DFT results

Crystal; System; Functional; Remark; Dissociation energy at 0 K [eV]
the gas-phase dissociation IrO2H2⁺ → IrO2H + H⁺; -; ωB97M-V//ωB97X-D3(BJ); "not checked against measurements; unsure, as CCSD(T) disagrees"; 5.90
gas-phase reaction RuOBr3⁻ → RuOBr2 + Br⁻; -; ωB97M-V//ωB97X-D3(BJ); "not checked against measurements; a ground state's spin is unsure"; 2.50
gas-phase dissociation ZrCpCl3⁺ → ZrCl3⁺ + Cp; -; ωB97M-V//ωB97X-D3(BJ); not checked against measurements; 2.80
fragmentation of gas-phase Ni(CO)2(PH3)⁺ to CO⁺ and neutral Ni(CO)(PH3); -; ωB97M-V//ωB97X-D3(BJ); "not checked against measurements; unsure, as CCSD(T) disagrees; the double hybrid and the other functionals disagree"; 8.68
fragmentation of gaseous SiOClBr⁺ to SiOBr⁺ and a neutral Cl atom; -; ωB97M-V//ωB97X-D3(BJ); not checked against measurements; 2.87
gas-phase dissociation AlH(nPr)⁻ → AlH + nPr⁻; -; ωB97M-V//ωB97X-D3(BJ); not checked against measurements; 2.75
gas-phase dissociation AlCpCl2⁻ (rearranged) → AlCpCl⁻ (rearranged) + Cl; -; ωB97M-V//ωB97X-D3(BJ); not checked against measurements; 3.56
the gas-phase dissociation BCl2(OH2)⁺ → BCl2⁺ + H2O; -; ωB97M-V//ωB97X-D3(BJ); not checked against measurements; 1.99
gas-phase dissociation Al(OiPr)2⁺ (rearranged) → Al(OiPr)⁺ + OiPr; -; ωB97M-V//ωB97X-D3(BJ); not checked against measurements; 4.89
gas-phase reaction SiF3(NCO)⁻ → SiF2(NCO) + F⁻; -; ωB97M-V//ωB97X-D3(BJ); not checked against measurements; 3.95
gas-phase dissociation Ru(EtCp)Me(CO)⁺ → RuMe(CO)⁺ + EtCp; -; ωB97M-V//ωB97X-D3(BJ); not checked against measurements; 4.17
gas-phase dissociation HfCl4(NCMe)⁻ → HfCl3(NCMe) + Cl⁻; NCMe: acetonitrile; ωB97M-V//ωB97X-D3(BJ); not checked against measurements; 2.38
fragmentation of gaseous InCl2Br⁺ to InCl2⁺ and a neutral Br atom; -; ωB97M-V//ωB97X-D3(BJ); not checked against measurements; 0.63
dissociation of rearranged TiOI2⁺ into TiI2⁺ and O in the gas phase; -; ωB97M-V//ωB97X-D3(BJ); "not checked against measurements; unsure, as CCSD(T) disagrees"; 4.83
gas-phase dissociation SiI(NMe2)3⁻ → SiI(NMe2)2 + NMe2⁻; -; ωB97M-V//ωB97X-D3(BJ); "not checked against measurements; the ion is at best metastable; a dipole-bound anion wouldn't show in this basis"; 3.40
fragmentation of gaseous ICN⁺ to CI⁺ and a neutral N atom; parent molecule: cyanogen iodide; ωB97M-V//ωB97X-D3(BJ); "not checked against measurements; unsure, as CCSD(T) disagrees"; 6.20
gas-phase dissociation InCl2(NEtMe)⁻ → InCl(NEtMe) + Cl⁻; -; ωB97M-V//ωB97X-D3(BJ); not checked against measurements; 1.94
fragmentation of gas-phase Zr(NH2)4⁺ to NH2⁺ and neutral Zr(NH2)3; -; ωB97M-V//ωB97X-D3(BJ); not checked against measurements; 7.23
gas-phase dissociation Nb(OEt)3⁺ → Nb(OEt)2⁺ + OEt; -; ωB97M-V//ωB97X-D3(BJ); "not checked against measurements; a structure keeps a stray imaginary mode"; 5.01
the gas-phase dissociation GeHCl2⁺ → GeCl2⁺ + H; -; ωB97M-V//ωB97X-D3(BJ); not checked against measurements; 3.20
gas-phase dissociation GeMe(OMe)⁺ → GeMe⁺ + OCH3; -; ωB97M-V//ωB97X-D3(BJ); not checked against measurements; 2.46
Se + S⁻ dissociation channel of gas-phase SeS⁻; -; ωB97M-V//ωB97X-D3(BJ); not checked against measurements; 3.47
gas-phase dissociation Mo(NtBu)2Cl⁻ → Mo(NtBu)2⁻ + Cl; -; ωB97M-V//ωB97X-D3(BJ); not checked against measurements; 5.11
fragmentation of gas-phase Ir(OH)2⁺ to OH⁺ and neutral Ir(OH); -; ωB97M-V//ωB97X-D3(BJ); not checked against measurements; 8.26
gas-phase dissociation Ga(SiMe3)Cl2⁺ → GaCl2⁺ + SiMe3; -; ωB97M-V//ωB97X-D3(BJ); not checked against measurements; 2.51
gas-phase dissociation CoCl2(OMe2)⁻ (in loosely held pieces) → CoCl(OMe2) + Cl⁻; -; ωB97M-V//ωB97X-D3(BJ); not checked against measurements; 2.09
Ru(CO)2(PH3)⁻ + CO dissociation channel of gas-phase Ru(CO)3(PH3)⁻; -; ωB97M-V//ωB97X-D3(BJ); not checked against measurements; 1.92
gas-phase dissociation W(PH3)⁻ (rearranged) → W⁻ + PH3; -; ωB97M-V//ωB97X-D3(BJ); "not checked against measurements; includes a large, rough spin-orbit shift"; 2.06
dissociation of rearranged RuH2(CO)⁺ into RuH(CO)⁺ and H in the gas phase; -; ωB97M-V//ωB97X-D3(BJ); "not checked against measurements; a ground state's spin is unsure"; 2.79
the gas-phase dissociation SiMe2(NHMe)⁺ → SiMe2 + NHMe⁺ (rearranged); -; ωB97M-V//ωB97X-D3(BJ); not checked against measurements; 3.58
gas-phase reaction HfCl(NH2)2⁻ → HfCl(NH2) + NH2⁻; -; ωB97M-V//ωB97X-D3(BJ); "not checked against measurements; the spin-orbit correction may lower a closed shell slightly too much"; 4.24
gas-phase dissociation TiEtCl3⁻ → TiEtCl2 + Cl⁻; -; ωB97M-V//ωB97X-D3(BJ); not checked against measurements; 2.88